Simulation summary

r2SCAN gives Y2AuSn3 (Fmmm) a shortest Au–Sn distance of 2.62 angstrom and a shortest Y–Sn distance of 3.27 angstrom.